{"formula": "dimerized Si(100) (2×1) fully covered by OH/H pairs, one per dimer, with the OH groups in line along one side of the row", "case": "surface O atom (bonded to H, and to Si of the adsorbate; donating an H bond to O; 1.8 Å above the adsorbate-free surface's top heavy atom) beside reacted SiHCl3 (split into Cl2H2OSi (with OH from the slab, with no bond to the surface) and Cl (on Si)), coverage 0.85 per nm²", "xc": "r2SCAN+rVV10", "remark": "other products may be lower", "bond length d(O-H) [Å]": 0.98, "O–Si bond length to the adsorbate [Å]": 1.61, "donated H-bond length (H···O) [Å]": 1.77}
{"formula": "SiO2(101) (α-cristobalite, single SiOH: 4.9 nm⁻²)", "case": "O atom (in a molecule with no bond to the surface; bonded to H and S; donating an H bond to O) of intact adsorbed MeSO3H, coverage 0.61 per nm²", "xc": "r2SCAN+rVV10", "bond length d(O-H) [Å]": 1.00, "bond length d(O-S) [Å]": 1.56, "donated H-bond length (H···O) [Å]": 1.61, "height z (z = 0 at the top heavy atom of the adsorbate-free surface) [Å]": 2.3}
{"formula": "hydroxylated wurtzite ZnO(0001) with a bridging OH density of 5.6 × 10¹⁴ cm⁻²", "case": "surface O atom (bonded to H and Zn; accepting an H bond from O; 0.6 Å above the adsorbate-free surface's top heavy atom) beside intact adsorbed acetic acid, coverage 0.92 per nm²", "xc": "r2SCAN+rVV10", "remark": "the slab has an unscreened polarization field; at best metastable, as a reacted form is lower; a bond of the surface opens", "bond length d(O-H) [Å]": 0.96, "bond length d(O-Zn) [Å]": 1.94, "H···A contact length of the accepted hydrogen bond (D = O) [Å]": 1.47}
{"formula": "a-InGaZnO4 functionalized with OH at 6.9 groups/nm²", "case": "O atom (in HMgO; bonded to H and Mg, and to Zn of the surface) of the adsorbed product of the step O-Mg(C5H5)* + H2O → O-Mg(OH)* + CpH (earlier: MgCp2 binds at O-H and loses Cp as CpH), coverage 0.86 per nm²", "xc": "r2SCAN+rVV10", "remark": "one small patch, and a learned potential made the glass; the surface is metastable, as it has a lower form; the product may have lower forms", "bond length d(O-H) [Å]": 0.97, "bond length d(O-Mg) [Å]": 1.99, "length of the O-Zn bond to the substrate [Å]": 2.02, "height z (z = 0 at the top heavy atom of the adsorbate-free surface) [Å]": 0.0}
{"formula": "bare MgO (100) substrate", "case": "surface O atom (bonded to H and 5 Mg; donating 2 H bonds to O; 0.1 Å above the adsorbate-free surface's top heavy atom) beside reacted acetic acid (split into C2H3O2 (on Mg) and H (on O)), coverage 0.71 per nm²", "xc": "r2SCAN+rVV10", "remark": "other products may be lower", "bond length d(O-H) [Å]": 0.98, "length of the shortest oxygen–magnesium bond [Å]": 2.09, "maximum O–Mg bond length [Å]": 2.35, "shortest donated H···O hydrogen-bond length [Å]": 1.78}
{"formula": "amorphous Al2O3 with 7.2 F atoms/nm²", "case": "O atom (bonded to H and C; donating an H bond to F) of intact adsorbed acetic acid, coverage 0.90 per nm²", "xc": "r2SCAN+rVV10", "remark": "one small patch, and a learned potential made the glass; the surface is metastable, as it has a lower form", "bond length d(O-H) [Å]": 0.99, "bond length d(O-C) [Å]": 1.29, "donated H-bond length (H···F) [Å]": 1.73, "height z (z = 0 at the top heavy atom of the adsorbate-free surface) [Å]": 1.0}
{"formula": "hydroxyl-covered monoclinic HfO2(-111) with OH densities of 2.3 nm⁻² (terminal) and 2.3 nm⁻² (bridging)", "case": "surface O atom (bonded to H and Hf, and to Si of the adsorbate; 0.1 Å above the adsorbate-free surface's top heavy atom) beside reacted SiCl2 (split into ClSi (on Hf and O) and Cl (on Hf)), coverage 0.76 per nm²", "xc": "r2SCAN+rVV10", "remark": "other products may be lower", "bond length d(O-H) [Å]": 0.96, "bond length d(O-Hf) [Å]": 2.23, "O–Si bond length to the adsorbate [Å]": 1.76}
{"formula": "OH-terminated m-ZrO2(-111) (4.5 bridging OH nm⁻²)", "case": "surface O atom (bonded to H and 2 Zr; 0.3 Å below the surface's top heavy atom; one of 3 alike)", "xc": "r2SCAN+rVV10", "bond length d(O-H) [Å]": 0.96, "bond length d(O-Zr) [Å]": 2.22}
{"formula": "bare AlN (10-10) substrate", "case": "O atom (bonded to H and C, and to Al of the surface) of intact adsorbed iPrOH, coverage 1.08 per nm²", "xc": "r2SCAN+rVV10", "remark": "at best metastable, as a reacted form is lower", "bond length d(O-H) [Å]": 0.97, "bond length d(O-C) [Å]": 1.48, "length of the O-Al bond to the substrate [Å]": 1.89, "height z (z = 0 at the top heavy atom of the adsorbate-free surface) [Å]": 1.8}
{"formula": "pristine cobalt (0001) substrate", "case": "O atom (in OH; bonded to H, and to 3 Co of the surface; one of 2 alike) of reacted H2O2 (split into 2 × OH (on Co)), coverage 1.19 per nm²", "xc": "r2SCAN+rVV10", "remark": "other products may be lower", "bond length d(O-H) [Å]": 0.96, "shortest O–Co bond length to the surface [Å]": 1.95, "largest O(adsorbate)–Co(surface) bond distance [Å]": 2.03, "height z (z = 0 at the top heavy atom of the adsorbate-free surface) [Å]": 1.4}
{"formula": "pristine copper (111) substrate", "case": "O atom (bonded to H and S) of intact adsorbed MeSO3H, coverage 1.14 per nm²", "xc": "r2SCAN+rVV10", "bond length d(O-H) [Å]": 0.99, "bond length d(O-S) [Å]": 1.58, "height z (z = 0 at the top heavy atom of the adsorbate-free surface) [Å]": 3.1}
{"formula": "half-monolayer (2×1) phase of O in triply coordinated sites on Mo(110)", "case": "O atom (bonded to H and C; donating an H bond to O) of intact adsorbed acetylacetone (enol), coverage 0.89 per nm²", "xc": "r2SCAN+rVV10", "remark": "at best metastable, as a reacted form is lower", "bond length d(O-H) [Å]": 1.02, "bond length d(O-C) [Å]": 1.30, "donated H-bond length (H···O) [Å]": 1.51, "height z (z = 0 at the top heavy atom of the adsorbate-free surface) [Å]": 2.2}
{"formula": "bare TiN (100) substrate", "case": "O atom (bonded to H and C, and to Ti of the surface; donating an H bond to N) of intact adsorbed BuOH, coverage 0.86 per nm²", "xc": "r2SCAN+rVV10", "bond length d(O-H) [Å]": 0.97, "bond length d(O-C) [Å]": 1.44, "length of the O-Ti bond to the substrate [Å]": 2.28, "donated H-bond length (H···N) [Å]": 2.23, "height z (z = 0 at the top heavy atom of the adsorbate-free surface) [Å]": 2.2}
{"formula": "dimerized Ge(100) (2×1) fully covered by OH/H pairs, one per dimer, with the OH groups in line along one side of the row", "case": "surface O atom (bonded to H and Ge, and to Mo of the adsorbate; level with the adsorbate-free surface's top heavy atom) beside the adsorbed product of the step O-H* + MoO2Cl2 → O-MoO2Cl* + HCl, coverage 0.78 per nm²", "xc": "r2SCAN+rVV10", "remark": "the product may have lower forms", "bond length d(O-H) [Å]": 0.96, "bond length d(O-Ge) [Å]": 1.83, "O–Mo bond length to the adsorbate [Å]": 2.58}
{"formula": "NiSi(010) (clean surface, Pnma indexing, b = shortest axis)", "case": "O atom (in OH; bonded to H, and to Si of the surface) of reacted acetic acid (split into C2H3O (on Ni and Si) and OH (on Si)), coverage 0.89 per nm²", "xc": "r2SCAN+rVV10", "remark": "the thin slab distorts; the surface is metastable, as it has a lower form; other products may be lower", "bond length d(O-H) [Å]": 0.96, "length of the O-Si bond to the substrate [Å]": 1.65, "height z (z = 0 at the top heavy atom of the adsorbate-free surface) [Å]": 1.7}
{"formula": "pristine (001) facet of C54-type TiSi2", "case": "O atom (bonded to H and C, and to Ti of the surface) of intact adsorbed EtCOOH, coverage 0.64 per nm²", "xc": "r2SCAN+rVV10", "remark": "the thin slab distorts; the surface is metastable, as it has a lower form; a bond of the surface opens", "bond length d(O-H) [Å]": 0.97, "bond length d(O-C) [Å]": 1.48, "length of the O-Ti bond to the substrate [Å]": 2.14, "height z (z = 0 at the top heavy atom of the adsorbate-free surface) [Å]": 1.9}
{"formula": "pristine iridium (111) substrate", "case": "O atom (bonded to H and C, and to Ir of the surface) of intact adsorbed MeOH, coverage 0.98 per nm²", "xc": "r2SCAN+rVV10", "bond length d(O-H) [Å]": 0.97, "bond length d(O-C) [Å]": 1.44, "length of the O-Ir bond to the substrate [Å]": 2.23, "height z (z = 0 at the top heavy atom of the adsorbate-free surface) [Å]": 2.3}